Compound & Space group & Case & Functional & Remark & Result \\
\hline
Fe2Se3 & R-3c & - & DFT-r2SCAN & - & bulk modulus 71 GPa \\
(10$\bar{1}$7)-oriented TlBiSe$_2$ surface & R$\bar{3}$m & - & r2SCAN+rVV10 & - & surface energy 0.39 J/m2 \\
Zn$_2$Fe$_6$S$_{11}$ & C2 & - & DFT-HSE06 & - & computed least direct gap 2.14 eV \\
CoBO$_3$ & R$\bar{3}$c & - & r2SCAN+U & - & energy of formation -1.88 eV/atom \\
Na(H$_2$S)(SeH) & C2/m & (021) facet & r2SCAN+rVV10 & perhaps lowered by a distortion & surface energy 0.11 J/m2 \\
Mn2Co4AlSi & R-3m & - & DFT-r2SCAN & - & net moment 1.13 μB/atom \\
Sr$_3$AuPO$_2$ & Cmme & - & DFT-r2SCAN & - & energy of formation -1.93 eV/atom \\
Ca$_4$VO$_5$ & R$\bar{3}$m & - & DFT-r2SCAN & - & largest atomic moment 2.13 μB; magnetisation 0.00 T; lead of parallel spins over the best other order -246 meV per magnetic atom \\